First-principles data

compound, space group, system, theory, remark, result
Ruddlesden-Popper Sr3Cr2O7, -, -, r2SCAN+U, -, modulus of elasticity in shear 82 GPa; Young modulus 207 GPa
LiSbS2, R-3, -, r2SCAN+rVV10, -, calculated band gap 1.44 eV
Mn2Fe3Al4, C2/m, (010) surface, r²SCAN, -, vacuum work function 4.60 eV
Li2GeTe3, Cmc2_1, -, r2SCAN+rVV10, -, calculated density 4.31 g/cm3; formation energy with respect to competing phases 38 meV per atom; cohesive energy per atom 3.05 eV atom⁻¹
CsAlSiO4, Pnma, -, r²SCAN, -, calculated density 3.65 g/cm3; formation energy with respect to competing phases -51 meV per atom; cohesive energy per atom 5.93 eV atom⁻¹
(100)-oriented Ti4CN3 surface, I4/mmm, -, r²SCAN, -, surface energy γ 1.61 J/m2
(11-20)-oriented Hf6CoAl2 surface, P-62m, -, r²SCAN, "on the first side of (11−20), next to Hf", "r2SCAN H2* dissociation barrier 0.09 eV; energy of dissociatively adsorbed H2 with adjacent fragments, using the r²SCAN functional -1.72 eV; r2SCAN transition-state energy for H2 dissociation -0.33 eV"
V(SH)S, P21/m, -, r²SCAN, -, modulus of elasticity in shear 13 GPa; Young modulus 35 GPa
Ca2GeO4, I4_1/acd, -, r²SCAN, -, ε_∞ (r2SCAN) 3.69
Na2LiNi3O6, P-1, "neutral nickel monovacancy, Ni-rich limit", r2SCAN+U, -, defect formation energy 4.55 eV
Sc3CuAl3Si2, P-62m, -, r²SCAN, -, formation energy from the elements -0.66 eV atom⁻¹
CsYF4, Cmcm, -, HSE06, -, calculated E_g (direct) 8.38 eV
Ni4GeB, P2_1/m, -, r²SCAN, -, modulus of elasticity in shear 53 GPa; Young modulus 146 GPa
Hf2AlN MAX phase, P6_3/mmc, -, HSE06, -, calculated band gap 0.00 eV
Li7Hg2, P-3m1, -, r²SCAN, -, net magnetization 0.00 μ_B/atom
Nd5Ir3, P4/ncc, -, revTPSS, -, atomic volume 24.9 A^3/atom
Cu3Ga, Pm-3m, (111) surface, r²SCAN, -, vacuum work function 4.83 eV
(100)-oriented cubic PbHfO3 surface, Pm-3m, -, band alignment in G0W0 (on r2SCAN's bands), from the mean of two faces 1.1 eV apart; a learned potential puts a cut that couldn't be used 0.21 J/m² lower; the crystal distorts in a learned potential, "E_vac − E_VBM (G0W0, lowest-energy surface) 6.33 eV; EA (G0W0) 2.60 eV"
Co7SnB16O32, C2, -, r2SCAN+U, -, electron effective mass in the lightest direction 16.09 m_0; splitting between the lowest and next conduction bands at the conduction band minimum 0.16 eV; minimum CB to CB+1 separation ΔE_min around the CBM 0.08 eV; abs(E_c↑ − E_c↓) 0.24 eV; smallest principal effective mass of holes 3.97 m_0; highest hole effective mass in any crystal direction 33.34 m_0
Nb10C7, C2/m, dilute S solute, r²SCAN, -, E_sol(S_C) -0.42 eV; E_sol(S_C) at the solubility limit 1.65 eV; volume change per S atom substituting for C 7.8 Å^3
(001)-oriented Ta11V4 surface, P4_2/mnm, -, r²SCAN, -, surface energy γ 2.83 J/m2
BaMg2Au3, P6/mmm, -, r²SCAN, -, atomic volume 23.0 A^3/atom
PrGeBi, Cmcm, -, r2SCAN+rVV10, -, direction-averaged CLTE at room temperature (full QHA with r2SCAN) 12.9 ×10⁻⁶ K⁻¹; r²SCAN fraction of the positive part of CTE(300 K) compensated by modes with γ_i < 0 0.00 %
Sc4CoNi2, R-3m, -, r²SCAN, -, formation energy from the elements -0.32 eV atom⁻¹